First-principles data

PBE gives a Sn$_{\mathrm{i}}^{×}$ center in AuCu3-type YSn$_{3}$ [No. 221] (Y-rich environment, 32 atoms per supercell) (remark: doubtful: it includes the strain energy of another functional's geometry) a defect formation energy of 3.9 eV.